Calculations on TiGeO4 [Cmmm] (+0.75% strain applied along the [001] axis) with DFT-HSE06 yield a computed minimum direct energy gap of 2.854 eV. With evGW@r2SCAN, we obtain for RbK2ReO4 [I-4] a computed minimum direct energy gap of 5.700 eV. Calculations on PCl3 (phosphorus(III) chloride) [P6_3] (1.5 GPa) with N12-SX yield a computed minimum direct energy gap of 5.069 eV. With N12, we obtain for wurtzite aluminium nitride [P6_3mc] a computed minimum direct energy gap of 4.496 eV. As measured, it has a band gap of 6.2 eV (2H, 300 K).